According to MACE-MPA-0 (machine-learned potential), YSc2In2N5 [Cm] (-3% biaxial strain in the (001) plane) has a total energy per atom referenced to zero strain of 25.35 meV per atom and an average in-plane stress (tensile positive) of -10.88 GPa.
According to WC, In3Ga2P2As3 [R3m] ((0001)-plane biaxial strain: +0.5%) has a total energy per atom referenced to zero strain of 0.468 meV per atom and an average in-plane stress (tensile positive) of 0.610 GPa.
According to PET-OMAD-S (machine-learned potential), RbNaCO3 [P3m1] (-1% strain applied along the [0001] axis) has a total energy per atom referenced to zero strain of 0.150 meV per atom and a tension-positive uniaxial stress of -0.302 GPa.
According to PW91, ScInN2 [P4/mmm] (-2% uniaxial strain along [110]) has a total energy per atom referenced to zero strain of 4.022 meV per atom and a tension-positive uniaxial stress of -5.259 GPa.